DFT results

At the HSEsol level, NbPt3 (Pmmn) shows an electronic density of states near the Fermi level (within about 0.2 eV) of 0.395 states/eV per atom.
At the OFR2 level, MgIrRuMnC (Pmmm) (remark: not the ground state) shows an electronic density of states near the Fermi level (within about 0.2 eV) of 0.572 states/eV per atom, a spin polarization near EF of 22.22 % and a maximum spin magnetic moment on a single atom of 3.084 μ_B.
At the HSE06 level, Ta4VMn5 (P4/mmm) shows an electronic density of states near the Fermi level (within about 0.2 eV) of 0.182 states/eV per atom, a GH of 153.2 GPa, a Hill Young's modulus EH of 382.9 GPa, an elastic constant C11 of 529.5 GPa, an elastic constant C12 of 111.5 GPa and an elastic constant C13 of 120.9 GPa.
According to AM05, Si (Pm-3m) has an electronic density of states near the Fermi level (within about 0.2 eV) of 0.416 states/eV per atom and a mean Fermi speed of 13.37 10⁵ m/s.
At the PBEsol level, Sr2MgNbO6 (C2/m) ((001) biaxial strain, ε∥ = +3%, ε⊥ = 0) shows an electronic density of states near the Fermi level (within about 0.2 eV) of 0.728 states/eV per atom, a strain energy per atom of 19.26 meV/atom and an average of the two in-plane principal stresses (tension taken as positive) of 7.916 GPa.
At the PBEsol level, BaPbNCl (Pmm2) shows an electronic density of states near the Fermi level (within about 0.2 eV) of 0.270 states/eV per atom and a mean Fermi speed of 4.000 10⁵ m/s.
According to LDA, AgCu2In5 (Cm) (remark: doubtful: the k-mesh, or the interpolation on it, may be too coarse) has an electronic density of states near the Fermi level (within about 0.2 eV) of 0.339 states/eV per atom.
At the PBEsol level, Ti5Co4Cu (P4/mmm) shows an electronic density of states near the Fermi level (within about 0.2 eV) of 1.213 states/eV per atom, a spin polarization near EF of 9.11 % and a maximum spin magnetic moment on a single atom of 0.546 μ_B.
At the MS2 level, hafnium monoxide (I4_1md) shows an electronic density of states near the Fermi level (within about 0.2 eV) of 0.195 states/eV per atom and a mean Fermi speed of 2.180 10⁵ m/s.
According to LDA, V2Pd3 (I4/mmm) has an electronic density of states near the Fermi level (within about 0.2 eV) of 1.029 states/eV per atom.
At the PBEsol level, dinickel germanide (P-62m) shows an electronic density of states near the Fermi level (within about 0.2 eV) of 0.392 states/eV per atom.
According to HSE06, La5CoSn (P4/mmm) has an electronic density of states near the Fermi level (within about 0.2 eV) of 0.758 states/eV per atom.
According to HSE12, Hf3Si5Ge (C2) (on the lattice of Ti3Si5Ge) has an electronic density of states near the Fermi level (within about 0.2 eV) of 0.246 states/eV per atom.
According to vdW-DF3-opt2, La2Ni4AuSi3 (P-4m2) has an electronic density of states near the Fermi level (within about 0.2 eV) of 0.688 states/eV per atom.
According to HSE06, SrMg2Li6 (Immm) has an electronic density of states near the Fermi level (within about 0.2 eV) of 0.500 states/eV per atom.
At the LDA level, B1 scandium nitride shows an electronic density of states near the Fermi level (within about 0.2 eV) of 0.034 states/eV per atom.